Si2 Ta2 Zr1 (P4/mbm); PBEsol; bulk resistivity at room temperature 24.3 μΩ·cm
Ge1 Pd1 (P2_13), at a pressure of 10 GPa; optB88-vdW; lowest optical-branch frequency at the BZ center (negative for an imaginary mode) 64.92 1/cm
Cu1 W2 (P-3m1); HSE06; E_form 0.40 eV atom⁻¹
Ga5 N4 P1 (Imm2); HSE06; lowest optical-branch frequency at the BZ center (negative for an imaginary mode) 108.8 1/cm
ordered GaP0.75As0.25 (P3m1), +1% biaxial strain parallel to (11-20), zero out-of-plane strain; r2SCAN; low-frequency dielectric constant 11.8
Cu1 Ni1 Te1 (P4/nmm); r²SCAN+rVV10; calculated band gap 0.00 eV
TaNbV3 (Cm), at 9 GPa; PBEsol; density of states N(E) averaged over approximately EF ± 0.2 eV 1.460 states/eV per atom
Be4 Hg2 S3 Se3 (P3m1); HISS+SOC; calculated band gap 2.52 eV
Ba6 S2 Se6 Zr1 (I4/mmm); HSE06+BSE; binding energy of the lowest Q = 0 exciton 0.492 eV; lowest bright exciton energy 2.311 eV
cubic BaF2 (Fm-3m), -3% biaxial strain parallel to (001), zero out-of-plane strain; PBEsol; strain energy Es 18.43 meV per atom; direction-averaged in-plane stress σip (positive for tension) -4.883 GPa
Ge3 Si1 Ti1 W1 (Amm2); LAK; cell volume per atom 15.2 A^3/atom
Ta6CN5 (P-6m2); PET-OMat-S (machine-learned potential); elastic stiffness coefficient c44 174.9 GPa; ν_VRH 0.241; longitudinal wave velocity of the polycrystalline aggregate 6.437 km/s; polycrystalline shear wave velocity 3.759 km/s; elastic Debye temperature θD 557.4 K
CsCl-type LiPd (Pm-3m); PBEsol; highest phonon frequency at q = 0 for the cell used in the calculation 430.8 1/cm; ν_VRH 0.321; longitudinal wave velocity of the polycrystalline aggregate 4.236 km/s; polycrystalline shear wave velocity 2.175 km/s; elastic Debye temperature θD 310.9 K
Au1 Si3 Sr1 (Fmm2); PBEsol; density of states N(E) averaged over approximately EF ± 0.4 eV 0.255 states/eV per atom
La3 O2 S1 (P-3m1), in the unit cell of La3N2S; r2SCAN; bulk resistivity at room temperature 54.7 μΩ·cm
Fr3CsPt2H4 (Amm2), -1.5% biaxial strain in the (100) plane; HISS; calculated direct band gap 2.311 eV; strain energy Es 1.403 meV per atom; direction-averaged in-plane stress σip (positive for tension) -0.574 GPa
Cd4 Hg1 S1 Te4 (R3m), biaxially strained by +0.8% in the (0001) plane; HSE06; calculated band gap 0.74 eV
Bi1 P1 Tl2 (I-42d); r2SCAN; lowest optical-branch frequency at the BZ center (negative for an imaginary mode) 12.67 1/cm
Ba3 Y1 (Fm-3m); rMS-RPBEl; density of states N(E) averaged over approximately EF ± 0.2 eV 1.368 states/eV per atom; mean Fermi speed 2.645 10⁵ m/s
Pd2 Ta3 (I4/mmm); HSE06; density of states N(E) averaged over approximately EF ± 0.2 eV 0.499 states/eV per atom
W2MoS6 (Cm); rVV10; calculated band gap 0.90 eV
VNb3 (P4/mmm); HSE12 (remark: without LO-TO splitting); top zone-centre optical mode 226 1/cm
Pd1 Rh1 Sc2 (P4/mmm); PBEsol; density of states N(E) averaged over approximately EF ± 0.2 eV 0.556 states/eV per atom; mean Fermi speed 5.071 10⁵ m/s; G_Hill 42.99 GPa; isotropic Young's modulus in the Voigt–Reuss–Hill (VRH) scheme 116.8 GPa; elastic stiffness coefficient c11 181.2 GPa; elastic stiffness coefficient c12 109.2 GPa
CaPbCdO2ICl (Cm); r2SCAN; orientationally averaged effective hole mass (harmonic average) 1.240 m₀; highest phonon frequency at q = 0 for the cell used in the calculation 496.6 1/cm; CaPbCdO2Cl2–CaPbCdO2I2 mixing energy (Cm endmembers as reference) -2.405 meV per atom